Computed values

optB88-vdW run on tetragonal CaLaIr2Sn2 in P4mm, no. 99 finished: density of states within about 0.4 eV of the Fermi energy = 0.591 states/eV per atom
SOGGA run on cubic Cu6In2N in Fm-3m, no. 225, using the Ni6In2N cell parameters finished: density of states within about 0.2 eV of the Fermi energy = 0.481 states/eV per atom
GAM run on tetragonal TaRu5Si4 in P4/mmm, no. 123, (110) biaxial strain, ε = -1.5% finished: calculated bandgap = 0.00 eV
HISS run on Mo4RuAlN2 in P-6m2, on the lattice of Ti4RuAlN2 finished: calculated bandgap = 0.00 eV
r2SCAN+D3(BJ)-ATM run on tetragonal Hf3SnO8 in I-42m, no. 121, (001) biaxial strain, ε = +2.4% finished: elastic strain energy = 21.40 meV per atom, mean in-plane stress (negative in compression) = 12.38 GPa
DFT-LDA run on Cd2SiO4 in Fddd finished: calculated bandgap = 1.54 eV
MACE-MPA-0 (machine-learned potential) run on monoclinic InGaY4As6 in Cm, no. 8 finished: formation energy from the elements = -0.82 eV/atom
SevenNet-0 (machine-learned potential) run on Pt5Au in P4/mmm, +2.4% biaxial strain in the (001) plane, other dimensions held finished: elastic strain energy = 24.72 meV per atom, mean in-plane stress (negative in compression) = 9.567 GPa
HISS run on trigonal Cd6Se3Te2S in P31m, no. 157 finished: bulk modulus = 51 GPa
r2SCAN-L run on orthorhombic PtNiSi2 in Pmc21, no. 26 finished: calculated bandgap = 0.00 eV
hybrid DFT (HSE06) run on cubic InGa in Fd-3m, no. 227 (remark: doubtful) finished: average band velocity magnitude at EF = 11.59 10⁵ m/s
BLYP run on rhombohedral Rb2AuI in R-3m, no. 166 (remark: without LO-TO splitting) finished: top zone-centre optical mode = 75 cm-1
LAK run on AuCuIn2O4 in P-6m2 finished: calculated bandgap = 0.53 eV
r2SCAN+D3(BJ) run on rhombohedral SnHg2Zn2Te5 in R3m, no. 160 finished: calculated bandgap = 0.41 eV
DFT (PBEsol) run on tetragonal Mg4CuAl in I422, no. 97 (remark: without LO-TO splitting) finished: top zone-centre optical mode = 322 cm-1
AM05 run on hexagonal SnAg4In3 in P-6m2, no. 187 (remark: doubtful: it includes the strain energy of another functional's geometry) finished: formation energy from the elements = 0.06 eV/atom
DFT (r2SCAN) run on 2H-SiC, uniaxial [1-100] strain of +1.2% finished: length of lattice vector a = 3.101 Å, length of lattice vector c = 5.043 Å, density ρ = 3.194 g/cc, avg. NN distance rNN = 1.887 Å, minimum distance from Si to its nearest neighbors = 1.887 Å, maximum distance from Si to its first-shell neighbors = 1.898 Å; vs measured: unstrained SiC (2H wurtzite, P63mc): density 3.2 g/cm³ (single crystal, X-ray density, X-ray diffraction); unstrained SiC (α, wurtzite, P63mc): a = 3.081, c = 5.039 Å
hybrid DFT (HSE06) run on LiRu2Si in Fm-3m finished: density of states within about 0.2 eV of the Fermi energy = 0.787 states/eV per atom, average band velocity magnitude at EF = 6.283 10⁵ m/s
MS-PBEl run on monoclinic GaAl3N3As in Pm, no. 6 finished: calculated bandgap = 0.00 eV
HISS run on rhombohedral ZnHfO3 in R3c, no. 161, uniaxial [1-100] strain of +0.75% finished: calculated direct band gap = 6.333 eV
hybrid DFT (HSE06) run on monoclinic RbCuAg2TeSe in Cm, no. 8 finished: calculated bandgap = 2.47 eV
PET-OMat-S (machine-learned potential) run on monoclinic Li2SiSe3 in Cc, no. 9 finished: mean atomic volume = 23.4 Å3/atom
optB88-vdW run on trigonal TlIrTe2 in P-3m1, no. 164 finished: density of states within about 0.2 eV of the Fermi energy = 0.271 states/eV per atom, average band velocity magnitude at EF = 3.775 10⁵ m/s, Voigt–Reuss–Hill shear modulus = 22.19 GPa, Young's modulus E in the Hill approximation = 58.01 GPa, C11 = 94.72 GPa, C12 = 40.73 GPa
vdW-DF2 run on monoclinic SrPbBr4 in C2/m, no. 12 finished: mean atomic volume = 39.0 Å3/atom
DFT (PBEsol) run on orthorhombic V2MoO8 in Cmm2, no. 35, (001) biaxial strain, ε = +1% finished: elastic strain energy = 2.705 meV per atom, mean in-plane stress (negative in compression) = 3.402 GPa
SevenNet-0 (machine-learned potential) run on rhombohedral Sr3Ca3SnS8 in R-3m, no. 166 finished: mean atomic volume = 26.6 Å3/atom
mBEEF run on tetragonal LaRhAl4Si2 in P4/mmm, no. 123 finished: formation energy from the elements = -0.69 eV/atom
DFT (r2SCAN) run on monoclinic Zn2Y2Cu2As3P in Cm, no. 8, (001) biaxial strain, ε = +2% finished: lowest zone-centre optic mode frequency (negative when imaginary) = 62.95 cm-1
DFT (r2SCAN) run on tetragonal CaCu2SiO4 in I-42m, no. 121 (remark: doubtful) finished: direction-averaged hole mass mh (harmonic mean) = 2.881 m_0
DFT (PBEsol) run on monoclinic Ba2TcH7 in Cm, no. 8, [001]–[010] shear strain: +2.25% finished: calculated bandgap = 1.44 eV
SG4 run on orthorhombic K3H2F in Immm, no. 71 finished: formation energy from the elements = -0.96 eV/atom
DFT (r2SCAN) run on wurtz-stannite ZnAg2SiS4 finished: formation energy from the elements = -0.62 eV/atom